Calculated properties

BaReO4F (C2/m); r2SCAN; effective electron mass in the b direction 3.1 m_e; effective electron mass at 8° to the a direction 3.1 m_e; electron effective mass at 8° from the normal to the ab plane 4.3 m_e
C9H18N4O2 (P-1); r2SCAN+rVV10; electron effective mass me* at 7° to [1−10] 2.6 m_e; electron effective mass me* at 18° to [110] 4.5 m_e; electron mass 8° off the c-axis 17 m_e
C5H6O2S3Se (P2_1/c); r2SCAN+rVV10; effective electron mass in the b direction 2.6 m_e; electron effective mass along [001] 2.9 m_e
AgSn(SO4)2 (R-3); r2SCAN; effective mass of conduction electrons within the a–b plane 1.1 m_e; electron effective mass along [001] 3.0 m_e
Ac2SeF4 (R-3m); r2SCAN; effective mass of conduction electrons within the a–b plane 0.56 m_e; electron effective mass along [001] 0.70 m_e
Ba2InAsTe5 (Cmc21); r2SCAN+rVV10; electron effective mass along a 0.17 m_e; electron effective mass along [001] 1.6 m_e; effective electron mass in the b direction 6.4 m_e
AsSeCl (P21/c); r2SCAN+rVV10; electron mass 8° off the c-axis 0.41 m_e; effective electron mass in the b direction 0.49 m_e; effective electron mass at 8° to the a* axis 1.8 m_e
Li7USe6 (R3); r2SCAN; effective mass of conduction electrons within the a–b plane 8.7 m_e
La4Au2O9 (Pbcn); r2SCAN; electron effective mass along [001] 1.7 m_e; electron effective mass along a 3.0 m_e; effective electron mass in the b direction 5.2 m_e
BaAl2Te2Se2 (Cccm); r2SCAN+rVV10; effective electron mass in the b direction 0.37 m_e; electron effective mass along a 0.45 m_e; electron effective mass along [001] 0.59 m_e
Co3Cr3Sb2O16 (P1); r2SCAN+U; effective electron mass at 17° to the a direction 3.7 m_e; electron effective mass at 17° from the normal to the ac plane 9.1 m_e; electron effective mass along [001] 43 m_e
ordered ZnSe0.5S0.5 (R3m); r2SCAN; effective mass of conduction electrons within the a–b plane 0.17 m_e; electron effective mass along [001] 0.18 m_e
NaAg2RhF6 (R-3); r2SCAN; effective mass of conduction electrons within the a–b plane 0.55 m_e; electron effective mass along [001] 0.59 m_e
BaN2Br2 (P-3m1); r2SCAN+rVV10; effective mass of conduction electrons within the a–b plane 3.9 m_e; electron effective mass along [001] 1.6 m_e
Cs3PaU2As6 (C2/m); r2SCAN+rVV10; electron effective mass along a 12 m_e; effective electron mass in the b direction 13 m_e
LiI·H2O (Pmma); r2SCAN+rVV10; electron effective mass along [001] 0.36 m_e; electron effective mass along a 0.51 m_e; effective electron mass in the b direction 0.63 m_e